| crystal | space group | method | formation energy [eV/atom] |
|---|---|---|---|
| Ca4ScV3O12 | Ia-3 | r2SCAN meta-GGA | -3.15 |
| Ba2Fe3O7 | R3m | HSE06 hybrid DFT | -2.12 |